| compound | symmetry | method | remark | mixing energy relative to GeSiO₄ and GeSiS₄ in the I-4 structure [meV/atom] |
|---|---|---|---|---|
| GeSiS2O2 | C2 | GGA-PBEsol | doubtful: the cell and its end members may not have kept one structure | 66.44 |